First-principles data

Fm-3m YSb(100) on C2/c Bi2Se3O10(110) / r²SCAN+rVV10 (remark: this method failed a lab check: work of separation) / work of separation 0.877 J/m²
monoclinic TaSe3(001)/cubic CdSe(110) interface / r²SCAN+rVV10 / shortest distance across 2.68 Å / interface dipole 0.682 eV
wurtzite-stannite Cu2MgSiSe4(010) on a rhombohedral Ca2AsI(0001) substrate / r²SCAN+rVV10 with HSE06 band edges / valence offset (film less substrate) -0.310 eV / conduction offset (film less substrate) -0.298 eV
cubic Si(110) on a rhombohedral RbPrSe2(10-14) substrate / r²SCAN+rVV10 with HSE06 band edges (remark: 4f levels left out) / valence offset (film less substrate) 0.989 eV / conduction offset (film less substrate) -0.410 eV
tetragonal CuAlS2(103)/tetragonal CuInS2(103) interface / r²SCAN+rVV10 / work of separation 1.83 J/m² / shortest distance across 2.27 Å / interface dipole -0.0542 eV
P63/mmc Mg(0001) on P-3m1 SrZn2P2(0001) / r²SCAN+rVV10 with HSE06 band edges (remark: this method failed a lab check: a barrier's change between two metals on one substrate) / electron barrier 0.822 eV / hole barrier 0.624 eV
cubic SrTiO3(100) on a thortveitite-type In2Si2O7(110) substrate / r²SCAN+rVV10 with HSE06 band edges / valence offset (film less substrate) 1.24 eV / conduction offset (film less substrate) -0.199 eV
tetragonal HfO2(001) on a tetragonal LaOF(001) substrate / r²SCAN+rVV10 with HSE06 band edges / valence offset (film less substrate) -1.10 eV / conduction offset (film less substrate) -1.19 eV